Simulation summary

## Cs2Sb2Al2O7 (P-3m1, no. 164)
HSE06 results
volume per atom: 19.9 Å3/atom

## La2RhAl4Ge2 (I4/mmm)
N12 results
mean density of states in a window of roughly ±0.2 eV centred on E_F: 0.513 states/eV per atom

## Co5Fe4 (I4/mmm, no. 139)
r2SCAN results
mean density of states in a window of roughly ±0.4 eV centred on E_F: 0.563 states/eV per atom
spin polarisation in the vicinity of the Fermi level: -53.53 %
highest spin moment of any atom: 2.986 Bohr magnetons

## Ba2UCoO6 (Fm-3m), Ag substituting for Co, 1 in 4
r2SCAN results
remark: doubtful
mean density of states in a window of roughly ±0.4 eV centred on E_F: 0.291 states/eV per atom
spin polarisation in the vicinity of the Fermi level: -57.15 %

## SnPd12Sc3 (P4/mmm, no. 123), V_Pd^0 (site 2 of 5), 32-atom host supercell
optB88-vdW results
mean density of states in a window of roughly ±0.4 eV centred on E_F: 0.582 states/eV per atom

## Sc3Pt2Ag3 (P-62m), (10-10) surface, 18.8 Å film
HSEsol results
calculated bandgap energy: 0.00 eV

## C49 TiSi2, Cd_Si (12-fold site), 1 in every 20 substituted
r2SCAN results
energy of substitution: 1.51 eV

## (100) GaIn4P2As3 surface (C2, no. 5), 18.7 Å thick layer
PBEsol results
EA: 3.84 eV

## (001) Ga2CdGeO6 surface (C2/c, no. 15), 10.5 Å thick layer
HSE06 results
calculated bandgap energy: 3.21 eV

## Ag2Al (P4/nmm), (001) surface, 12.0 Å film
EAM (force field) results
surface formation energy: 1.12 J m-2

## AgLiCl2 (P-4m2, no. 115), V_Cl^0, 32-atom host supercell
r2SCAN+D4 results
total spin moment m_s of the cell: 1 Bohr magnetons
highest spin moment of any atom: 0.140 Bohr magnetons

## AlZn2AgS4 (I-42m, no. 121), Hg_Al, 1 in every 4 substituted
HISS results
calculated largest gap near E_F: 2.540 eV
calculated E_gap (HOMO-LUMO): 0.000 eV
highest spin moment of any atom: 0.157 Bohr magnetons

## Al4Cu5Ni (P3m1, no. 156), In_Al (site 2 of 4), x_In = 25%
PBEsol results
mean density of states in a window of roughly ±0.4 eV centred on E_F: 0.522 states/eV per atom
spin polarisation in the vicinity of the Fermi level: -8.50 %

## AgPt9Mg2 (P4/mmm, no. 123), Zn_Mg, 1 in every 4 substituted
PET-OMAD-S (machine-learned potential) results
energy of substitution: 1.02 eV

## Sn5CdSe6 (C2/m, no. 12)
LAK results
CBM effective mass: 0.21 m_e

## (11-20) Ga4InP4As surface (R3m, no. 160), 7.9 Å thick layer
HSE06 results
calculated bandgap energy: 1.89 eV

## Al4GaIr (I4_1/amd, no. 141)
vdW-DF-cx results
mean density of states in a window of roughly ±0.4 eV centred on E_F: 0.331 states/eV per atom

## In7ScN8 (C2/m, no. 12)
HISS results
calculated largest gap near E_F: 2.078 eV
calculated E_gap (HOMO-LUMO): 2.078 eV

## AgAu2 (Pnma, no. 62)
r2SCAN+SOC results
heat of formation: -0.06 eV per atom

## (100) Au3Mn surface (I4/mmm, no. 139), 8.0 Å thick layer
HSE06 results
calculated bandgap energy: 0.00 eV

## GaNb5Sb2 (C2/c, no. 15), V_Sb^0, supercell size: 32 atoms, reference: pure elements
HSE06 results
remark: doubtful: it includes the strain energy of another functional's geometry
formation energy E_f: 4.04 eV

## (110) MnWTa2 surface (P4/mmm, no. 123), 11.0 Å thick layer
WC results
remark: doubtful: it includes the strain energy of another functional's geometry
surface formation energy: 3.16 J m-2

## ZnPt9Sc2 (P4/mmm, no. 123), V_Sc^0, 24-atom host supercell
PBEsol results
mean density of states in a window of roughly ±0.4 eV centred on E_F: 0.784 states/eV per atom

## TiS2 (I4_1/amd, no. 141), Au_Ti, 1 in every 8 substituted
vdW-DF2 results
energy of substitution: 5.35 eV

## In5P3As2 (C2, no. 5), Zn_In (site 3 of 3), 1 in every 20 substituted
r2SCAN results
a-axis lattice constant: 13.32 Å
b lattice parameter: 5.957 Å
lattice parameter c: 9.419 Å
mean dopant-site bond length (CN = 4): 2.421 Å
ΔV_atom/V_atom: -1.308 %

## Sn4TaSe10 (P-3m1, no. 164), V_Se^0 (site 4 of 5), supercell size: 45 atoms, reference: pure elements
r2SCAN+D3(BJ) results
remark: doubtful: the cells may differ in a second way, such as a distortion that only some of them made, so their differences needn't come from the stated change
formation energy E_f: 1.34 eV

## ReSeTe (F-43m)
r2SCAN results
remark: doubtful: the gap is so narrow that the bands may be inverted
m_h* (harmonic average over directions): 0.419 m_e

## Al2O3 (P21/c), (010) surface, 12.0 Å film
HSE06 results
EA: 3.39 eV
expt.: Al2O3 (amorphous): electron affinity = 3 eV

## Cd2Hg2S3Te (Pm)
HSE06 results
calculated largest gap near E_F: 0.421 eV
calculated E_gap (HOMO-LUMO): 0.421 eV

## Ni6SrP2 (P4/mmm, no. 123), V_Ni^0 (12-fold site), supercell size: 36 atoms, reference: pure elements
MACE-MPA-0 (machine-learned potential) results
formation energy E_f: 0.93 eV

## L10 NiFe (P4/mmm), Sn substituting for Ni, 12.5% Sn
MS-PBEl results
mean density of states in a window of roughly ±0.4 eV centred on E_F: 0.571 states/eV per atom
spin polarisation in the vicinity of the Fermi level: -36.14 %
total spin moment m_s of the cell: 26.04 Bohr magnetons
highest spin moment of any atom: 2.713 Bohr magnetons

## Y4AlCl5 (C2/m), (010) surface, 3.7 Å film
AM05 results
EA: 2.54 eV